Relaxed structures from a DFT study of the reaction O-H* + Ni(acac)2 → O-Ni(acac)* + Hacac (first ligand exchange) on hydroxylated α-Al2O3(0001), with 15.3 bridging OH per nm²

They can include metastable forms and reference structures, such as a clean host or a free molecule. Learned potentials proposed many of the starting structures, and made any amorphous part.

A slab (Al49C5H27NiO86, net moment 2 μB), relaxed in r2SCAN+rVV10 with the first 35 atoms held:
168
Lattice="12.5758 0 0 -6.2879 10.891 0 0 0 27.5" pbc="T T F"
Al 0.001 0 6
Al 8.085 1.556 6
Al 3.594 3.112 6
Al -0.897 4.668 6
Al 7.187 6.224 6
Al 2.696 7.78 6
Al -1.796 9.335 6
O 11.002 0.59 6.137
O 1.299 1.069 6.137
O 3.871 1.453 6.137
O 6.511 2.146 6.137
O 9.383 2.625 6.137
O -0.621 3.009 6.137
O 2.019 3.702 6.137
O 4.892 4.181 6.137
O 7.464 4.565 6.137
O -2.472 5.258 6.137
O 0.401 5.737 6.137
O 2.972 6.121 6.137
O 5.612 6.814 6.137
O -4.091 7.293 6.137
O -1.519 7.677 6.137
O 1.121 8.369 6.137
O 3.994 8.848 6.137
O 6.565 9.233 6.137
O -3.37 9.925 6.137
O -0.498 10.404 6.137
O 2.074 10.789 6.137
Al 5.391 1.038 7.002
Al 0.899 2.594 7.002
Al 8.984 4.149 7.002
Al 4.492 5.705 7.002
Al 0.001 7.261 7.002
Al -4.491 8.817 7.002
Al 3.594 10.373 7.002
Al 2.695 0.519 7.28
Al 10.779 2.073 7.281
Al 6.288 3.631 7.28
Al 1.799 5.189 7.281
Al -2.695 6.744 7.28
Al 5.389 8.299 7.281
Al 0.9 9.854 7.282
O 4.273 0.068 8.284
O 6.787 0.561 8.277
O 9.598 0.933 8.277
O -0.217 1.623 8.286
O 2.296 2.114 8.279
O 5.103 2.488 8.28
O 7.87 3.177 8.279
O 10.386 3.669 8.28
O 0.613 4.043 8.281
O 3.374 4.73 8.278
O 5.892 5.226 8.274
O 8.701 5.6 8.274
O -1.111 6.289 8.284
O 1.398 6.78 8.281
O 4.208 7.156 8.276
O 6.972 7.847 8.277
O -3.09 8.341 8.275
O -0.282 8.712 8.277
O 2.478 9.4 8.279
O 4.992 9.895 8.277
O -4.776 10.271 8.282
Al 3.588 3.113 9.147
Al -0.894 4.668 9.142
Al 7.188 6.223 9.146
Al -1.79 9.332 9.147
Al 8.087 1.553 9.151
Al 2.699 7.78 9.161
Al 6.283 10.887 9.158
Al 5.388 1.044 9.611
Al 0.891 2.594 9.611
Al 8.978 4.148 9.606
Al 4.494 5.714 9.61
Al 0.009 7.257 9.618
Al -4.5 8.818 9.609
Al 3.589 10.368 9.615
O 2.973 6.339 10.449
O 8.356 0.125 10.458
O 11.184 0.477 10.47
O 1.108 0.974 10.478
O 3.862 1.686 10.475
O 6.691 2.042 10.466
O 9.195 2.521 10.462
O -0.618 3.228 10.488
O 2.18 3.579 10.481
O 4.708 4.081 10.453
O 7.468 4.793 10.457
O -2.288 5.15 10.454
O 0.223 5.618 10.49
O 5.807 6.705 10.458
O 8.31 7.19 10.452
O -1.516 7.902 10.462
O 1.307 8.253 10.468
O 3.804 8.743 10.462
O 6.564 9.459 10.468
O -3.188 9.814 10.465
O -0.686 10.302 10.466
Al 2.688 0.514 11.347
Al 10.766 2.061 11.393
Al 6.3 3.648 11.391
Al 1.847 5.206 11.402
Al -2.693 6.752 11.379
Al 5.381 8.281 11.418
Al 0.909 9.847 11.382
Al 8.049 1.58 11.722
Al 3.613 3.185 11.712
Al -0.952 4.676 11.691
Al 7.184 6.258 11.711
Al 2.696 7.795 11.747
Al -1.815 9.365 11.721
Al 6.253 10.885 11.737
O 4.073 0.017 12.613
O 6.925 0.444 12.603
H 4.851 0.603 12.614
O 9.585 1.099 12.569
O -0.465 1.509 12.648
O 5.134 2.669 12.567
O 7.661 3.107 12.624
O 10.504 3.555 12.597
O 3.081 4.592 12.643
O 6.035 5.146 12.578
O 8.721 5.773 12.556
O -1.314 6.217 12.616
O 1.558 6.672 12.617
H -0.579 6.856 12.601
O 4.225 7.364 12.602
O 6.794 7.774 12.61
O -2.942 8.236 12.601
H 7.54 8.393 12.636
O -0.281 8.88 12.566
O 2.266 9.328 12.616
O 5.117 9.763 12.593
O -4.759 10.482 12.575
O 2.509 2.024 12.725
H 0.292 2.095 12.75
H 8.419 3.715 12.652
H 4.381 6.411 12.708
H 3.028 9.93 12.656
O 0.502 4.306 12.788
H 3.039 1.504 13.348
H 7.319 0.159 13.431
H -1.681 3.312 13.439
H 0.375 5.057 13.388
H -2.572 7.961 13.442
H 5.357 9.4 13.448
H 9.759 1.359 13.473
H 5.304 2.962 13.462
H 6.33 4.922 13.461
H 8.87 6.029 13.466
H 1.951 6.42 13.464
H -0.083 9.116 13.471
H -4.65 10.763 13.485
Ni 2.02 3.64 13.939
O 1.71 5.182 15.135
O 1.316 2.378 15.237
H 0.065 7.113 15.901
C 0.874 5.162 16.095
H 11.844 0.996 16.159
C 0.541 2.695 16.192
C 0.271 4.007 16.614
C 0.536 6.505 16.678
C -0.127 1.542 16.888
H 1.459 7.014 16.961
H 0.635 0.85 17.248
H -0.422 4.134 17.434
H -0.127 6.439 17.538
H -0.754 1.858 17.719

A slab (Al49C5H27NiO86, net moment 2 μB), relaxed in r2SCAN+rVV10 with the first 35 atoms held:
168
Lattice="12.5758 0 0 -6.2879 10.891 0 0 0 27.5" pbc="T T F"
Al 0.001 0 6
Al 8.085 1.556 6
Al 3.594 3.112 6
Al -0.897 4.668 6
Al 7.187 6.224 6
Al 2.696 7.78 6
Al -1.796 9.335 6
O 11.002 0.59 6.137
O 1.299 1.069 6.137
O 3.871 1.453 6.137
O 6.511 2.146 6.137
O 9.383 2.625 6.137
O -0.621 3.009 6.137
O 2.019 3.702 6.137
O 4.892 4.181 6.137
O 7.464 4.565 6.137
O -2.472 5.258 6.137
O 0.401 5.737 6.137
O 2.972 6.121 6.137
O 5.612 6.814 6.137
O -4.091 7.293 6.137
O -1.519 7.677 6.137
O 1.121 8.369 6.137
O 3.994 8.848 6.137
O 6.565 9.233 6.137
O -3.37 9.925 6.137
O -0.498 10.404 6.137
O 2.074 10.788 6.137
Al 5.39 1.038 7.002
Al 0.899 2.594 7.002
Al 8.984 4.149 7.002
Al 4.492 5.705 7.002
Al 0.001 7.261 7.002
Al -4.49 8.817 7.002
Al 3.594 10.373 7.002
Al 2.695 0.516 7.281
Al 10.779 2.073 7.282
Al 6.291 3.63 7.279
Al 1.796 5.191 7.278
Al -2.694 6.744 7.281
Al 5.39 8.298 7.281
Al 0.9 9.853 7.282
O 4.271 0.069 8.286
O 6.786 0.561 8.28
O 9.599 0.933 8.28
O -0.216 1.62 8.285
O 2.295 2.114 8.283
O 5.105 2.488 8.28
O 7.871 3.175 8.283
O 10.386 3.666 8.284
O 0.613 4.04 8.28
O 3.379 4.729 8.27
O 5.895 5.224 8.277
O 8.704 5.597 8.281
O -1.119 6.291 8.275
O 1.397 6.786 8.274
O 4.214 7.157 8.272
O 6.974 7.842 8.283
O -3.094 8.341 8.279
O -0.289 8.717 8.276
O 2.48 9.403 8.278
O 4.993 9.893 8.278
O -4.777 10.268 8.283
Al 3.593 3.116 9.132
Al -0.901 4.672 9.15
Al 8.089 1.551 9.154
Al 7.195 6.219 9.153
Al 2.701 7.785 9.166
Al -1.799 9.334 9.157
Al 6.284 10.884 9.153
Al 5.387 1.037 9.613
Al 0.894 2.588 9.607
Al 8.988 4.144 9.617
Al 4.504 5.712 9.595
Al -0.006 7.276 9.605
Al -4.496 8.809 9.616
Al 3.586 10.362 9.619
O 0.196 5.621 10.432
O 2.982 6.343 10.412
O 8.356 0.125 10.462
O 11.184 0.47 10.474
O 1.103 0.961 10.478
O 3.855 1.681 10.472
O 6.689 2.037 10.473
O 9.203 2.518 10.476
O -0.603 3.215 10.496
O 2.198 3.61 10.468
O 4.71 4.076 10.458
O 7.469 4.784 10.467
O -2.278 5.13 10.476
O 5.808 6.691 10.466
O 8.312 7.182 10.473
O -1.523 7.905 10.459
O 1.301 8.263 10.453
O 3.798 8.737 10.468
O 6.556 9.44 10.47
O -3.193 9.812 10.475
O -0.694 10.304 10.472
Al 1.787 5.273 11.298
Al 2.68 0.511 11.38
Al 10.784 2.059 11.405
Al 6.298 3.628 11.392
Al -2.664 6.735 11.392
Al 5.363 8.266 11.404
Al 0.901 9.853 11.388
Al 8.062 1.574 11.729
Al 3.591 3.132 11.68
Al -0.888 4.668 11.734
Al 7.186 6.24 11.723
Al -1.819 9.368 11.737
Al 6.242 10.852 11.724
Al 2.62 7.763 11.78
O 4.207 7.296 12.533
O 4.036 0.017 12.628
O 6.926 0.453 12.602
O 9.601 1.1 12.572
O 2.363 2.084 12.59
O 5.092 2.665 12.587
O 7.662 3.099 12.631
O -1.993 3.538 12.632
O 3.246 4.678 12.59
O 6.049 5.111 12.609
H 3.99 5.316 12.572
O 8.73 5.76 12.572
O -1.27 6.2 12.613
O 1.551 6.603 12.579
H -0.467 6.758 12.628
O 6.771 7.749 12.636
O -2.921 8.215 12.629
O -0.276 8.898 12.555
O 2.256 9.322 12.63
O 5.114 9.739 12.605
O -4.769 10.445 12.564
H 4.795 0.626 12.664
O -0.457 1.45 12.68
H 1.078 3.395 12.666
H 8.409 3.72 12.654
O 0.698 4.288 12.657
H 7.519 8.367 12.651
H 3.028 9.911 12.651
H 0.384 1.905 12.781
H 7.289 0.157 13.44
H 6.415 4.816 13.446
H -2.491 7.918 13.435
H 9.77 1.331 13.484
H 2.654 1.867 13.481
H 5.203 2.994 13.481
H -1.616 3.28 13.477
H 8.889 6.02 13.479
H 4.227 7.363 13.492
H -0.028 8.997 13.473
H 5.431 9.448 13.462
H -4.565 10.587 13.487
Ni 1.967 5.336 13.969
H 5.967 6.859 14.904
O 3.344 6.327 15.008
O 2.1 3.786 15.169
H 3.701 1.424 15.351
C 4.303 5.702 15.56
C 3.201 3.475 15.717
C 4.296 4.337 15.889
C 5.53 6.523 15.852
C 3.33 2.044 16.177
H 5.174 3.936 16.38
H 6.281 5.972 16.416
H 5.241 7.417 16.409
H 2.352 1.663 16.469
H 4.035 1.936 17

A slab (Al49C5H27NiO86, net moment 2 μB), relaxed in r2SCAN+rVV10 with the first 35 atoms held:
168
Lattice="12.5758 0 0 -6.2879 10.891 0 0 0 27.5" pbc="T T F"
Al 0.001 0 6
Al 8.085 1.556 6
Al 3.594 3.112 6
Al -0.897 4.668 6
Al 7.187 6.224 6
Al 2.696 7.78 6
Al -1.796 9.335 6
O 11.002 0.59 6.137
O 1.299 1.069 6.137
O 3.871 1.453 6.137
O 6.511 2.146 6.137
O 9.383 2.625 6.137
O -0.621 3.009 6.137
O 2.019 3.702 6.137
O 4.892 4.181 6.137
O 7.464 4.565 6.137
O -2.472 5.258 6.137
O 0.401 5.737 6.137
O 2.972 6.121 6.137
O 5.612 6.814 6.137
O -4.091 7.293 6.137
O -1.519 7.677 6.137
O 1.121 8.369 6.137
O 3.994 8.848 6.137
O 6.565 9.233 6.137
O -3.37 9.925 6.137
O -0.498 10.404 6.137
O 2.074 10.788 6.137
Al 5.39 1.038 7.002
Al 0.899 2.594 7.002
Al 8.984 4.149 7.002
Al 4.492 5.705 7.002
Al 0.001 7.261 7.002
Al -4.49 8.817 7.002
Al 3.594 10.373 7.002
Al 2.696 0.519 7.282
Al 10.779 2.074 7.281
Al 6.288 3.631 7.284
Al 1.799 5.187 7.278
Al -2.695 6.743 7.283
Al 5.392 8.297 7.279
Al 0.898 9.857 7.281
O 4.273 0.069 8.286
O 6.787 0.56 8.28
O 9.599 0.935 8.279
O -0.216 1.618 8.283
O 2.296 2.112 8.28
O 5.103 2.487 8.282
O 7.87 3.177 8.282
O 10.386 3.669 8.284
O 0.609 4.042 8.276
O 3.374 4.731 8.275
O 5.893 5.226 8.275
O 8.705 5.598 8.284
O -1.117 6.291 8.285
O 1.392 6.785 8.273
O 4.209 7.16 8.264
O 6.979 7.844 8.278
O -3.088 8.338 8.282
O -0.289 8.713 8.282
O 2.478 9.405 8.276
O 4.993 9.895 8.276
O -4.772 10.267 8.28
Al -0.898 4.669 9.144
Al 2.697 7.784 9.136
Al 8.083 1.556 9.154
Al 3.595 3.111 9.162
Al 7.191 6.221 9.157
Al -1.797 9.338 9.157
Al 6.291 10.88 9.15
Al 5.381 1.048 9.622
Al 0.894 2.577 9.596
Al 8.979 4.149 9.622
Al 4.499 5.711 9.602
Al -0.006 7.27 9.611
Al -4.487 8.806 9.615
Al 3.591 10.376 9.61
O 2.182 3.586 10.45
O 2.965 6.368 10.41
O 5.805 6.714 10.438
O 8.362 0.131 10.46
O 11.187 0.471 10.473
O 1.107 0.958 10.474
O 3.861 1.689 10.488
O 6.687 2.04 10.474
O 9.206 2.521 10.471
O -0.606 3.213 10.484
O 4.687 4.08 10.455
O 7.464 4.784 10.47
O -2.277 5.137 10.487
O 0.216 5.623 10.462
O 8.31 7.182 10.478
O -1.517 7.891 10.488
O 1.302 8.274 10.458
O 3.812 8.747 10.455
O 6.565 9.447 10.459
O -3.181 9.809 10.471
O -0.687 10.302 10.472
Al 1.85 5.213 11.297
Al 2.697 0.522 11.377
Al 10.781 2.055 11.4
Al 6.269 3.633 11.42
Al -2.697 6.73 11.413
Al 5.394 8.281 11.396
Al 0.908 9.871 11.384
Al 8.061 1.596 11.726
Al -0.885 4.646 11.707
Al 7.142 6.213 11.73
Al 2.702 7.819 11.705
Al -1.805 9.359 11.731
Al 6.257 10.862 11.719
Al 3.558 3.211 11.759
O 4.219 7.339 12.514
O 4.053 0.003 12.63
O 6.935 0.454 12.602
O 9.599 1.103 12.577
O 2.364 2.047 12.617
O 5.067 2.685 12.618
O 7.641 3.097 12.622
O -1.99 3.53 12.638
O 3.108 4.712 12.588
O 6.007 5.102 12.589
H 5.073 5.378 12.615
O 8.688 5.764 12.599
O -1.254 6.185 12.603
O 1.514 6.709 12.562
H 0.601 7.059 12.592
O 6.773 7.753 12.62
O -2.927 8.22 12.629
H 7.531 8.359 12.622
O -0.259 8.892 12.59
O 2.276 9.331 12.614
O 5.134 9.753 12.602
H 3.032 9.943 12.64
O -4.758 10.434 12.552
H 4.797 0.63 12.676
O -0.441 1.464 12.669
H 0.411 1.909 12.744
H 1.081 3.43 12.684
H 8.343 3.759 12.709
O 0.644 4.296 12.69
H 7.312 0.188 13.444
H -1.56 3.237 13.446
H 5.473 9.414 13.433
H 9.749 1.386 13.479
H 2.751 1.776 13.456
H 5.284 3.11 13.453
H -1.416 6.006 13.532
H 8.668 6.07 13.507
H 4.27 7.139 13.454
H -2.556 8.016 13.489
H -0.083 9.185 13.485
H -4.567 10.591 13.475
Ni 1.905 5.38 13.969
O 3.169 6.521 14.975
H 3.768 9.27 14.955
O 0.43 5.78 15.193
C 2.761 7.541 15.612
H -1.673 7.406 15.658
C 3.777 8.625 15.841
C 0.381 6.858 15.867
H 4.772 8.19 15.938
C 1.447 7.743 16.065
C -0.963 7.187 16.463
H 1.251 8.644 16.631
H 3.547 9.239 16.711
H -1.347 6.316 16.996
H -0.929 8.044 17.135
